First-principles data

r2SCAN meta-GGA gives an In atom (neighbours O at 2.07, 2.12, 2.15 and 2.28 Å; H at 1.89 Å; nearest metal Ga at 3.14 Å; 1.89 Å from the defect) at interstitial H (charge -1; as H on metal; nearest metals In at 1.9 Å, In at 2.0 Å, Ga at 3.2 Å, Ga at 3.3 Å and Ga at 3.4 Å) in amorphous InGaZnO4 (remark: such values missed their lab check, which had only other elements; a learned potential made the glass; usually not the lowest form at this charge; includes a lasting rearrangement of the glass; the sign means little, as η is near 1) a quadrupole coupling C_Q of ¹¹⁵In of -171 MHz and a field-gradient asymmetry η of 0.95.